V2W3O14 (P21/m); r2SCAN+U; magnetization M: 0.0 μB/atom
antifluorite Be$_{2}$B (Fm-3m); r²SCAN; magnetization M: 0.0 μB/atom
Ga$_{3}$Li$_{2}$AsTe$_{4}$ (Cmc2$_{1}$); r2SCAN+rVV10; magnetization M: 0.0 μB/atom
LiB (R-3m); r²SCAN; magnetization M: 0.0 μB/atom
BiBaF (P4/nmm); r2SCAN+rVV10; magnetization M: 0.0 μB/atom
MgPb$_{3}$SeS$_{3}$ (I-43m); r2SCAN+rVV10; magnetization M: 0.0 μB/atom
Ti7MnFe16Si8 (R3m); r²SCAN; magnetization M: 0.1 μB/atom
As$_{2}$Se$_{3}$ (Pnma); r2SCAN+rVV10; magnetization M: 0.0 μB/atom
Bi$_{2}$Ge$_{3}$Te$_{6}$ (R-3m); r2SCAN+rVV10; magnetization M: 0.0 μB/atom
BiAuSb (P2$_{1}$3); r2SCAN+rVV10; magnetization M: 0.0 μB/atom
La2W2O9 (P-1); HSE; magnetization M: 0.0 μB/atom
SF$_{7}$B (I-42m); HSE06+D3; magnetization M: 0.0 μB/atom
Pd$_{3}$As$_{2}$Se (P6$_{3}$/mmc); r²SCAN; magnetization M: 0.0 μB/atom
CuLaBaTe$_{3}$ (Pnma); HSE; magnetization M: 0.0 μB/atom
HgZn2Se3 (P42/mnm); r²SCAN; magnetization M: 0.0 μB/atom
CoKO$_{2}$ (Pbca); r2SCAN+U+rVV10; magnetization M: 0.0 μB/atom